Simulation summary

Ba3Cd2Sc2As2O5 (space group I4/mmm, #139), (001) facet | r²SCAN (remark: may be polar) | specific surface energy 0.94 J m⁻²